First-principles data

B3O3N (No. 194) / HSE06 hybrid DFT / calculated smallest valence-to-conduction band separation at the same k-point 6.78 eV
Fr2AgGaF6 (Fm-3m) / HSEsol / calculated smallest valence-to-conduction band separation at the same k-point 4.66 eV / crystallographic density Dx 7.12 g/cm3 / ΔE vs. competing phases -19 meV/atom
SrTcO3 (C2/m) / HSE06 hybrid DFT / calculated smallest valence-to-conduction band separation at the same k-point 1.58 eV
ZnWSiN4 (Pna21) / r2SCAN meta-GGA / calculated smallest valence-to-conduction band separation at the same k-point 2.70 eV
Fe4Ga2O9 (No. 165) / HSE06 hybrid DFT / calculated smallest valence-to-conduction band separation at the same k-point 3.56 eV
SrCaS2 (No. 141) / HSE06 hybrid DFT / calculated smallest valence-to-conduction band separation at the same k-point 3.45 eV
Zn2ZrO4 (No. 31) / r2SCAN meta-GGA / calculated smallest valence-to-conduction band separation at the same k-point 1.24 eV
LiBiO3 (lithium bismuthate) (No. 148) / HSE06 hybrid DFT / calculated smallest valence-to-conduction band separation at the same k-point 2.88 eV [observed: LiBiO3 (Pccn): optical gap 1.8 eV (diffuse reflectance)]
Sr2N2Se (No. 141) / HSE06 hybrid DFT / calculated smallest valence-to-conduction band separation at the same k-point 1.77 eV
Nb2O5 (niobia) (No. 15) / r²SCAN+rVV10 / calculated smallest valence-to-conduction band separation at the same k-point 2.65 eV [observed: Nb2O5 (orthorhombic, Pbam): band gap 3.5 eV]
Al2GeO5 (No. 15) / r2SCAN meta-GGA / calculated smallest valence-to-conduction band separation at the same k-point 5.06 eV
Fr3RbPt2BiSb3 (No. 6) / r²SCAN+rVV10 / calculated smallest valence-to-conduction band separation at the same k-point 0.99 eV
SnNbF6 (No. 71) / r²SCAN+rVV10 / calculated smallest valence-to-conduction band separation at the same k-point 2.72 eV
Li3Ni2Fe3O8 (No. 212) / r²SCAN+U / calculated smallest valence-to-conduction band separation at the same k-point 2.49 eV
Li2GeS3 (lithium metathiogermanate) (No. 36) / HSE06 hybrid DFT / calculated smallest valence-to-conduction band separation at the same k-point 3.76 eV
CaLaMo2O7 (No. 15) / r²SCAN+U / calculated smallest valence-to-conduction band separation at the same k-point 0.84 eV